First-principles data

r2SCAN gives ordered Cd0.25Zn0.75Te (I-42m, No. 121) a V/N of 30 A^3/atom.
r²SCAN, from the optical spectrum predicts that ZrTiZn2 (P4/mmm) has a ħω_p (Drude) of 1.87 eV.
r2SCAN predicts that CrLuMgS4 (Imma, No. 74) has a V/N of 21 A^3/atom.
r2SCAN gives Fe13Si2 (P-1) a bulk modulus K of 171 GPa.
r2SCAN predicts that the (001) facet of Al3As2CuSe2 (P-4m2, No. 115) has an E_vac − E_VBM of 6.0 eV.
r2SCAN gives CoCuSn2Zr2 (P3m1, No. 156) a magnetization M of 0.0 μ_B/atom.
Meep, on PBEsol predicts that NTc2 (P6_3/mmc, No. 194) (gap: HSE06, wavelength: 365, period: 100, width: 30, height: 150) has a polarization extinction ratio (PER) of the wire grid at 365 nm of 43.7 dB and an optical transmission through the wire-grid polarizer (WGP) at 365 nm of 63 %.
an independent-particle absorption spectrum (r²SCAN+rVV10, shifted to HSE06's gap) predicts that chalcopyrite As2MgSn has a calculated absorption onset relative to the band gap of 0.11 eV, a birefringence Δn at 589 nm of 0.097 and a n at 589 nm of 3.75.
r²SCAN+D4 gives STeW (P-3m1, No. 164) a magnetization M of 0.0 μ_B/atom.
DD-r²SCANH with spin-orbit coupling gives Cd2MgS3 (Cmc2_1, No. 36) a calculated VBM–CBM gap of 3.6 eV.
Boltzmann equation in r²SCAN gives MnScO3 (P21/c) (remark: without scattering by spins) a κL anisotropy (max/min) at room temperature from the r²SCAN phonon BTE of 1.43, a smallest eigenvalue of the κL tensor at room temperature (r2SCAN-BTE) of 2.52 W/(m K) and a mean κ_lat at room temperature obtained by solving the phonon Boltzmann equation with r2SCAN force constants of 3.16 W/(m K).
r²SCAN+rVV10 predicts that Mg3O11Ta6 (P-3m1, No. 164) has a formation energy of -2.7 eV/atom.
r2SCAN gives the (10-14) facet of dolomite calcium magnesium carbonate (R-3, No. 148) an E_vac − E_VBM of 6.6 eV.
r2SCAN gives PdYZn (P-62m, No. 189) a shear modulus of elasticity of 26 GPa and an E of 72 GPa.
r2SCAN predicts that the (100) facet of LuMn2O5 (Pbam, No. 55) has an E_vac − E_VBM of 5.4 eV.
Boltzmann equation in the hybrid HSE06 gives As3Cd2PSi2 (C2, No. 5) an off-diagonal share of the lattice thermal conductivity at room temperature in an HSE06 BTE calculation of 0.64 %, an anisotropy factor κ_lat(max)/κ_lat(min) at room temperature from the BTE with the HSE06 hybrid functional of 1.19, a lattice thermal conductivity along the least conductive direction at room temperature (BTE, HSE06) of 8.41 W/(m K), an average phonon linewidth as a percentage of frequency at room temperature from a BTE calculation at the HSE06 level of 0.92 % and a HSE06 lattice thermal conductivity κ_lat at room temperature, averaged over x, y and z of 9.19 W/(m K).
Meep, on r²SCAN+U gives FePtO4 (Cmmm) a polarization extinction ratio (PER) of the wire grid at 365 nm of 16.4 dB and an optical transmission through the wire-grid polarizer (WGP) at 365 nm of 71 %.
r2SCAN predicts that MnRhSb6 (C2/m) has a max. atomic moment of 3.42 μB, a magnetic polarization J of 0.00 T, an absolute spin polarisation at the Fermi level of 0.00 % and an energetic preference for ferromagnetism over the lowest-lying alternative ordering of -103 meV per magnetic atom.
r2SCAN predicts that AuPb2Rb (Cmcm, No. 63) has a formation energy of -0.3 eV/atom.
r2SCAN predicts that AlO5RuSr (C2/c, No. 15) has a formation energy of -2.4 eV/atom.
r2SCAN gives Ag2MgSr2 (C2/c, No. 15) a r2SCAN electron-phonon resistivity at room temperature in the lowest-resistivity direction, including any SOC correction of 18.87 μΩ-cm.
Kwant, on bands from HSE06 with spin-orbit coupling gives ordered MgSe0.2S0.8 (I4/mmm, No. 139) (remark: or more, for an indirect gap, without phonons) a zero-bias tunnelling resistance-area product R0A of 5 log₁₀ of Ω cm².
r2SCAN gives GaNd3O6 (Cmc2_1, No. 36) an ε∞ (r2SCAN) of 4.00.
r2SCAN predicts that the (111) facet of Mo2W (Fmmm, No. 69) has a WF of 4.3 eV.
r2SCAN predicts that OSn2Ti6 (I4/mmm, No. 139) has a ρ of 6.22 g/cm^3, a decomposition energy (negative if stable) of 55 meV/atom, a cohesive energy (E_coh) of 5.05 eV/atom and an electronic density of states at the Fermi level N(EF) of 0.52 per eV per atom.
r2SCAN predicts that Heusler YAu2In (Fm-3m) has a shear modulus of elasticity of 24 GPa and an E of 67 GPa.
r2SCAN predicts that the (22-1) surface of ScHf6N (C2/c) has a specific surface energy of 2.0 J/m^2.
HSE06, with r²SCAN's spin-orbit correction gives K3Ag(SCN)4 (P21/c) a calculated band gap energy Eg of the photodiode material of 4.82 eV.
r2SCAN predicts that Ta3Zn (Fm-3m, No. 225) has a V/N of 17 A^3/atom.
HSE06 gives AlGeO3 (R-3) a calculated VBM–CBM gap of 1.8 eV.
Boltzmann equation in r²SCAN+U, with Na's mass set to 87 predicts that Co3MnNa3O8 (R-3m, No. 166) (temperature: 300, mass of: Na, mass: 87.0) has a mean relative phonon linewidth at room temperature (BTE, r2SCAN+U, one element's mass changed) of 1.10 %, a coherence fraction κC/κL at room temperature (r2SCAN+U, BTE, one element's mass changed) of 8.00 %, a ratio of four-phonon to total scattering for heat-transporting modes at room temperature in an r2SCAN+U BTE calculation with the mass of one atomic species altered of 9.0 % and a phonon MFP at 50% κL accumulation at room temperature from the r2SCAN+U BTE with the atomic mass of one element modified of 15.1 nm.
r²SCAN+rVV10, from the Fermi surface predicts that HfSiTe (P4/nmm) has a ⟨ωp⟩ of 3.68 eV.